| formula | space group | functional | calculated minimum direct energy gap [eV] |
|---|---|---|---|
| N$_{2}$SrZr | #166 | DFT-HSE06 | 1.72 |
| Ba$_{2}$BiI | #166 | DFT-HSE06 | 1.47 |
| LuZrO3I | C2/m | DFT-HSE06 | 4.11 |
| BBrSe | #9 | r2SCAN+rVV10 | 2.27 |
| AuCs$_{2}$CuS$_{4}$ | #38 | DFT-HSE06 | 1.74 |
| Br$_{2}$Ge$_{3}$I$_{2}$Te | #5 | DFT-r2SCAN | 1.68 |
| Li$_{4}$MnO$_{8}$V | #216 | DFT-HSE06 | 2.05 |
| AsNa | #14 | DFT-HSE06 | 1.23 |